Task: estimate the r2SCAN+rVV10//rev-vdW-DF2 result for CHOH adsorbed on Ru(0001) precovered with 1.9 (EtCp) per nm² (1.59 nm² cell) (remark: the same calculation in rev-vdW-DF2 missed its lab check on clean surfaces; an adsorbed state may be short-lived; the clean surface's cell may differ in width).
Answer: change in adsorption energy relative to the clean surface (positive = weaker binding) 0.10 eV

Task: estimate the optB88-vdW//rev-vdW-DF2 result for CH3OH adsorbed on Mo(110) precovered with 1.7 PhEt per nm² (1.75 nm² cell, PhEt: ethylbenzene) (remark: the same calculation in rev-vdW-DF2 missed its lab check on clean surfaces; the search may have missed a lower arrangement of the layer; the clean surface's cell may differ in width).
Answer: change in adsorption energy relative to the clean surface (positive = weaker binding) 0.20 eV